First-principles data

Formula & Symmetry & Case & Functional & Remark & Result \\
\hline
amorphous oxide with a metal composition of In:Ga:Zn = 3:1:2 & - & O atom (neighbours Ga at 1.85 Å (which has 5 O), Zn at 1.97 Å (4 O), Zn at 2.02 Å (4 O), In at 2.25 Å (4 O); 2.87 Å from the defect) at an O vacancy (charge 0; the missing O was bonded to 2 In and 1 Ga; nearest metals In at 1.5 Å, In at 1.6 Å, Ga at 2.9 Å, Ga at 3.1 Å and In at 3.4 Å) & r²SCAN ΔSCF & not checked against measurements; a learned potential made the glass; it may ionize in a larger cell; includes a lasting rearrangement of the glass & core-level O 1s binding-energy shift (relative to its element's mean in the defect-free film) -0.13 eV \\
inward diffusion of H at the Ru(0001) surface & - & 1.7 H atoms/nm², from its most stable site on the surface to that up to 2.15 Å deep & BEEF-vdW on rescaled rev-vdW-DF2 geometries & - & overall barrier (without zero-point energy) 1.03 eV \\
dipolar dissociation (DD) channel e⁻ + S$_{2}$Cl$_{2}$ → Cl⁻ + [SSCl]⁺ + e⁻ (gas phase) & - & parent molecule: disulfur dichloride & B2GP-PLYP-D3(BJ)//ωB97X-D3(BJ) & not checked against measurements & thermochemical threshold energy at 0 K 7.61 eV \\
gaseous AlMe2(NEtMe) & - & - & PBE0-D3(BJ) & - & Al-C distance (centre to ligand) 1.956 Å; Al-N distance (centre to ligand) 1.781 Å; intrinsic atomic orbital charge on the central Al 1.14 e; Bader charge on the central Al 2.33 e \\
elementary step NH$_{3}$* + F* → NH$_{2}$* + HF* on Co/Si-terminated CoSi(100) & - & - & RPBE//rev-vdW-DF2 & not checked against measurements & reaction energy (each species adsorbed separately) 1.12 eV \\
amorphous SiO$_{2}$ with 4.1 OH/nm² & - & reaction C5H9O2* + H* → tBuCOOH at a full inhibitor layer of pivalic acid (bound by tBuCOOH + OH* → C5H9O2* + H2O; 2.8 per nm²), 1.45 nm² cell & rev-vdW-DF2//r²SCAN+rVV10 & r2SCAN+rVV10 missed its lab check on layers' densities and losses; an approximate top, which may be no true saddle; an unconfirmed saddle; one patch of a glass that a learned potential made; the saddle covers only part of the step; the slab has a lower form & activation barrier 1.05 eV \\
W2OsB2 & Pnnm & r2SCAN structure, axes c < a < b & DFT-HSE06 & - & mean Fermi velocity 4.48 ×10⁵ m/s \\
Si & - & gold–hydrogen defect pair (Au$_{\mathrm{Si}}$–H$_{\mathrm{i}}$), net spin 1 μB at charge -1 and 0 μB at charge -2 & DFT-r2SCAN & one charge would lose its carrier to a band; this method missed its lab check & transition level above valence band (-1/-2) 0.82 eV; transition level below conduction band (-1/-2) -0.05 eV \\
Ga$_{2}$O$_{3}$ in the amorphous phase & - & O atom (bonded to 3 Ga; 3.13 Å from the defect) at an O vacancy holding one H (charge -1; as H on metal; the missing O was bonded to 3 Ga; nearest metals Ga at 1.1 Å, Ga at 1.6 Å, Ga at 2.5 Å, Ga at 3.1 Å and Ga at 3.4 Å) & DFT-r2SCAN & not checked against measurements; a learned potential made the glass; metals trap two of the electrons, and in HSE06 such forms are almost never as stable as charge +1; without the cell's charged background, about 0.2 eV higher per unit of positive charge; with the core hole its sign may differ & initial-state O 1s binding-energy shift (relative to its element's mean in the defect-free film) 0.65 eV; initial-state O 1s binding-energy shift (relative to the same atom without the defect) -0.09 eV \\
amorphous oxide with a metal composition of In:Ga:Zn = 5:1:3 & - & O atom (bonded to 4 In at 2.11 to 2.58 Å), defect-free, quenched sample 3 & HSE06 on r²SCAN geometries & such values missed their lab check; a learned potential made the glass; the sign means little, as η is near 1 & quadrupole coupling C_Q of ¹⁷O 0.83 MHz \\
bare InP (110) substrate & - & Cl atom (bonded to In of the surface) of reacted Cl2 (split into Cl (on In) and Cl (on P)), coverage 0.68 per nm² & PBEsol ΔSCF on r²SCAN+rVV10 geometries & not checked against measurements; other products may be lower & core-level Cl 2p3/2 binding-energy shift (relative to Cl bonded to Cl in gaseous Cl2) -5.34 eV \\
gaseous ZrCpH2⁻ & - & triplet, anion of: (cyclopentadienyl)dihydridozirconium & r²SCAN-D4//ωB97X-D3(BJ) & the singlet is spin-contaminated, so the true gap may differ much & electronic energy of the singlet relative to the triplet 0.14 eV \\
interstitial N at the coincidence interface of B20 CoSi(001) with Ta-terminated WC-type TaN(0001) & - & one solute atom per 1.54 nm², matched at 8:21 surface cells, rotated by 0°, TaN strained by -0.5% and -1.5% & DFT-r2SCAN & not checked against measurements; an idealized interface, with no sites tried inside the TaN; the host has moments that may be an artifact; the interface was relaxed in a higher electronic state & segregation energy from an interstitial site in bulk CoSi (negative if bound) (most stable site) -3.88 eV \\
low-density amorphous InGaZnO$_{4}$ (5.24 g/cm³) & - & O atom (bonded to 4 In; 3.36 Å from the defect) at interstitial H (charge -1; as a hydroxyl; nearest metals Ga at 2.5 Å, In at 2.6 Å, In at 2.9 Å, Ga at 2.9 Å and In at 3.0 Å) & HSE06 on r²SCAN geometries & such values missed their lab check; a learned potential made the glass; metals trap two of the electrons, and in HSE06 such forms are almost never as stable as charge +1; includes a lasting rearrangement of the glass; the sign means little, as η is near 1 & quadrupole coupling C_Q of ¹⁷O 3.75 MHz \\
amorphous Ta$_{2}$O$_{5}$ with 4.7 OH/nm² & - & reaction Ru(tmm)(CO)3 → Ru(tmm)(CO)2* + CO (Ru(tmm)(CO)3 = tricarbonyl(trimethylenemethane)ruthenium) at a full inhibitor layer of bis(dimethylamino)dimethylsilane (bound by SiMe2(NMe2)2 + H* → SiC4H12N* + C2H7N; 3.1 per nm²), 1.27 nm² cell, gas at 10 Pa & transition-state theory on optB88-vdW//r²SCAN+rVV10 & not checked against measurements; from a constrained structure, not a true saddle; one patch of a glass that a learned potential made; the final products' energy is unknown; the slab has a lower form; with estimated vibrations & log10 of the net rate per site in s⁻¹, ignoring competing reactions (150 °C) -46.8; log10 of the net rate per site in s⁻¹, ignoring competing reactions (250 °C) -38.1; log10 of the net rate per site in s⁻¹, ignoring competing reactions (350 °C) -32.1 \\
reaction Zr(CH2)* → Zr* + CH2* on Si-terminated ZrSi2(021) (axes c < a < b) & - & - & harmonic transition-state theory on optB88-vdW//rev-vdW-DF2 & the same calculation in rev-vdW-DF2 missed its lab check on barriers & log10 of the forward rate constant in s⁻¹ (200 °C) 4.6; log10 of the forward rate constant in s⁻¹ (300 °C) 6.1; log10 of the forward rate constant in s⁻¹ (400 °C) 7.1; log10 of the backward rate constant in s⁻¹ (300 °C, per site at unit coverages) 5.2 \\
wurtzite Al$_{0.75}$Sc$_{0.25}$N doped with 16.7% Y on the cation sites & - & stress-free, one quasi-random Al28Sc12Y8N48 cell & DFT-r2SCAN & not checked against measurements & lattice constant a 3.354 Å; lattice constant c 5.079 Å \\
zirconium–palladium neutral-atom pair in isolation & - & lowest electronic state found, relative to the separate atoms & scalar-relativistic CCSD(T) & not checked against measurements & interaction energy (1.5 Å apart) 14.69 eV; interaction energy (1.6 Å apart) 7.606 eV; interaction energy (1.8 Å apart) 0.442 eV; interaction energy (2 Å apart) -2.175 eV \\
orthorhombic HfO$_{2}$(100) slab supported on non-crystalline SiO$_{2}$ & - & interstitial O (charge 0; 6.2 Å into the amorphous SiO2 from the interface; nearest its centre are O at 0.0 Å, Si at 1.6 Å and Si at 1.6 Å) in a stack & PBEsol on HSE06 geometries & atoms' shifts narrowly missed their lab check; one small model of the interface & initial-state Si 2p binding-energy shift caused by the defect (mean over 2 atoms 1.6 Å from the defect's centre) -0.06 eV; initial-state O 1s binding-energy shift caused by the defect (one atom 2.4 Å from the defect's centre) 0.99 eV; initial-state O 1s binding-energy shift caused by the defect (mean over 2 atoms 2.6 Å from the defect's centre, the lower in value of 2 sorts there) -0.07 eV; initial-state O 1s binding-energy shift caused by the defect (one atom 2.6 Å from the defect's centre, the higher in value of 2 sorts there) 0.17 eV; initial-state O 1s binding-energy shift caused by the defect (one atom 2.7 Å from the defect's centre) 0.13 eV; initial-state O 1s binding-energy shift caused by the defect (one atom 2.8 Å from the defect's centre) -0.04 eV \\
gas-phase reaction NbO(NMe2)3 → Nb(O)H(NMe2)2 + MeN=CH2 & - & - & transition-state theory on CCSD(T)//PBE0-D3(BJ) & not checked against measurements & log10 of the high-pressure rate constant in s⁻¹ (200 °C) -7.9; log10 of the high-pressure rate constant in s⁻¹ (300 °C) -4.2; log10 of the high-pressure rate constant in s⁻¹ (400 °C) -1.6 \\
interstitial F in amorphous In-Ga-Zn oxide (In:Ga:Zn = 2:2:1) & - & charge -1, as a fluoride ion, with F bonded to Zn at 1.99 Å, In at 2.20 Å, In at 2.41 Å & DFT-r2SCAN & a learned potential made the glass & highest harmonic wavenumber of the defect's atoms, with the host held 387 cm-1; Bader charge of that F -0.80 e \\
gaseous TiCp(OMe)3 & - & name: (cyclopentadienyl)trimethoxotitanium & ωB97M-V//ωB97X-D3(BJ) & not checked against measurements & vertical ionization energy 8.69 eV; adiabatic ionization energy 7.95 eV; adiabatic electron affinity 0.70 eV; anion vertical detachment energy 1.36 eV \\
an adlayer of CHC on Si-terminated PtSi(011) (axes b < a < c) & - & 1.58 nm² cell & rev-vdW-DF2 & the surface itself rearranges; at best metastable in rev-vdW-DF2; a forced packing, past saturation & work function (11.4 per nm²) 3.04 eV; mean Bader charge per adsorbate (11.4 per nm²) -0.75 e \\
Ti(NH$_{2}$)F$_{4}$* → Ti(NH$_{2}$)F$_{3}$* + F* on N/Ti-terminated TiN(100) & - & - & RPBE//rev-vdW-DF2 & this method puts whole depositions too far uphill & reaction energy (each species adsorbed separately) -0.06 eV \\